DFT results

4H-carborundum (P63mc), Ti_Si, k configuration on the Si sublattice, M(q = 0) = 0 μ_B, M(q = -1) = 1 μ_B | HSE06 hybrid DFT (remark: such barriers missed their lab check, and real ones can be far lower) | classical capture barrier from the configuration-coordinate curves (electron capture at charge 0) 0.04 eV | Marcus capture barrier (electron capture at charge 0) 0.04 eV
P42/nmc-phase ZrO2 whose cation sites are 6.25% Ga and whose O sites are 1.56% vacant, the vacancies compensating the dopant, σ = 0, single SQS configuration, Zr30Ga2O63 | HSE06 on r2SCAN+rVV10 geometries (remark: the same calculation in r2SCAN+rVV10 missed its lab check) | energy relative to the polar Pca21 phase 1.4 meV per formula unit
bare Mo(110), reaction Mo(CO)6 → Mo(CO)5* + CO* at a full inhibitor layer of HCOOH (bound by HCOOH → CHO2* + ½ H2; 7.2 per nm²), less one molecule per cell,, 1.54 nm² cell | r2SCAN+rVV10 (remark: not checked against measurements; the inhibitors move aside, over an unknown barrier) | reaction energy (from the separated reactants to the adsorbed products) -1.32 eV
amorphous indium gallium zinc oxide (In:Ga:Zn = 1:1:2 in atomic ratio) with interstitial oxygen, peroxo site, q = 0 geometry: d(O–Ga) = 1.96 Å, d(O–Zn) = 2.06 Å, d(O′–Ga) = 1.88 Å, d(O′–Zn) = 1.93 Å, E_F = E_C, vs. ½O2 | HSE06 hybrid DFT (remark: a learned potential made the glass; not checked against measurements, and a related check on crystals missed; one site in one model) | formation energy (charge 0) 1.10 eV | formation energy (charge -2) -1.69 eV
gas-phase reaction ZrH4 + H2S → ZrH3(SH) + H2 | transition-state theory on CCSD(T)//PBE0-D3(BJ) (remark: not checked against measurements; the reactants first form a complex; the barrier from the reactants' complex may be much higher; at the collision or kT/h limit) | log10 of the rate per molecule in s⁻¹ under 100 Pa of the co-reactant (200 °C) 6.9
low-density a-InGaZnO4 (ρ = 5.53 g/cm³), O atom (bonded to 1 In, 1 Ga and 2 Zn; 2.46 Å from the defect) at interstitial H (charge -1; as H on metal; nearest metals Zn at 1.7 Å, In at 1.9 Å, Zn at 2.9 Å, In at 2.9 Å and In at 3.4 Å) | HSE06 on r2SCAN geometries (remark: such values missed their lab check; a learned potential made the glass; usually not the lowest form at this charge) | quadrupole coupling C_Q of ¹⁷O 2.61 MHz
P at the Σ5 (001) twist grain boundary in fcc Rh, 1.38 solute atoms per nm² | GGA-PBEsol (remark: the same calculation in r2SCAN missed its lab check) | segregation energy from its most stable site in bulk Rh (negative if bound) (most stable site) -1.17 eV
Ru(OH)F4 adsorbed on the Ru(0001) surface | rev-vdW-DF2 | net Bader charge on the adsorbate -1.36 e | work function change on adsorption (one adsorbate per 1.02 nm²) 0.87 eV | highest harmonic wavenumber of the adsorbate 3557 cm-1
vapor-phase conversion of Ga(C2H5)3 and Si2H6 into GaH(C2H5)2 and CH3CH2SiH2SiH3 by exchange of ligands | transition-state theory with Eckart tunneling on ωB97M-V//ωB97X-D3(BJ) (remark: not checked against measurements) | log10 of the rate constant in cm³ molecule⁻¹ s⁻¹ (100 °C, high-pressure limit) -30.4 | log10 of the rate constant in cm³ molecule⁻¹ s⁻¹ (200 °C, high-pressure limit) -27.2 | log10 of the rate constant in cm³ molecule⁻¹ s⁻¹ (300 °C, high-pressure limit) -25.1 | log10 of the rate constant in cm³ molecule⁻¹ s⁻¹ (400 °C, high-pressure limit) -23.6
SrNi2Ge2 (I4/mmm), crystal structure from r2SCAN | r2SCAN + spin-orbit coupling | product ρλ of resistivity and mean free path (constant mean free path, along a) 9.23 ×10⁻¹⁶ Ω m² | product ρλ of resistivity and mean free path (constant mean free path, along c) 15.1 ×10⁻¹⁶ Ω m² | product ρλ of resistivity and mean free path (constant mean free path, from the conductivity's mean over directions) 10.6 ×10⁻¹⁶ Ω m²
the aqueous oxidation of the Si-Si bond of SiH2(OH)-SiH2CH3 (a cluster model of carbon-doped silicon) by H2O2, 3 further explicit waters, etchant at 1 mol/L, multistep oxidation | LC-ωPBE-D3(BJ)/SMD//B3LYP-D4 (remark: this method missed its lab check; the change with temperature is unreliable) | log10 of the Eyring rate per bond in s⁻¹ (80 °C, 1 mol/L of etchant) -8.5
a-SiO2 slab with 4.1 surface OH per nm², reaction O-H* + Ru(EtCp)2 → O-Ru(EtCp)* + EtCpH (Ru(EtCp)2 = bis(ethylcyclopentadienyl)ruthenium) at a full inhibitor layer of trimethoxy(propyl)silane (bound by Si(nPr)(OMe)3 + H* → SiC5H13O2* + CH4O; 2.8 per nm²), simulation cell cross-section 1.45 nm² | rev-vdW-DF2//r2SCAN+rVV10 (remark: not checked against measurements; from a constrained structure, not a true saddle; one patch of a glass that a learned potential made; the slab has a lower form) | transition-state energy (relative to the separated reactants) 6.38 eV | activation barrier (from the adsorbed state) 6.96 eV